tetragonal Zn2SnSiAs4 (space group No. 82) was studied in DFT-HSE06, where its ΔEf equals -0.27 eV atom⁻¹.